{"formula": "rhombohedral Au2In2SnBi", "sg": "#160", "case": "(11-20) slab, 9.3 Å thick layer", "xc": "HSEsol", "remark": "doubtful: it includes the strain energy of another functional's geometry", "surface energy γ [J m-2]": 0.68}
{"formula": "monoclinic Sc5MoN6", "sg": "#12", "case": "(010) slab, 4.7 Å thick layer", "xc": "DFT (r2SCAN)", "avg. NN distance rNN [angstrom]": 2.131, "slab thickness between the outermost nuclei [angstrom]": 2.946, "closest atom–atom distance [angstrom]": 2.093}
{"formula": "orthorhombic ScZnIn2", "sg": "#63", "case": "(001) slab, 9.9 Å thick layer", "xc": "DFT (r2SCAN)", "N(E) within ~0.2 eV of EF [states/eV per atom]": 0.693}
{"formula": "La7Ni16", "sg": "Fmm2", "xc": "MS-PBEl", "N(E) within ~0.4 eV of EF [states/eV per atom]": 0.668}
{"formula": "orthorhombic Ti3TaAl8", "sg": "#38", "case": "substitutional Nb impurity at the Ti site (Nb(Ti)) (site 1 of 3), on 1 of 9 sublattice sites", "xc": "hybrid DFT (HSE06)", "remark": "doubtful: it includes the strain energy of another functional's geometry", "energy of substitution [eV]": 0.15}
{"formula": "rhombohedral Hg2Zn5S6Te", "sg": "#160", "case": "neutral Hg monovacancy (V(Hg)) (site 1 of 2), 42-atom simulation cell, with respect to the elemental phases", "xc": "DFT (r2SCAN)", "E_f [eV]": 1.86}
{"formula": "rhombohedral Ti2GaN", "sg": "#160", "case": "(11-20) slab, 5.9 Å thick layer", "xc": "hybrid DFT (HSE06)", "calculated Eg [eV]": 0.00}
{"formula": "orthorhombic Al2SnO5", "sg": "#63", "case": "neutral Al monovacancy (V(Al)), 48-site supercell", "xc": "DD-PBE0", "calculated widest gap in the density of states around EF [eV]": 3.604, "calculated highest occupied to lowest unoccupied eigenvalue gap [eV]": 3.604, "M_tot per cell [μB]": 3, "maximum site-projected spin moment [μB]": 0.785}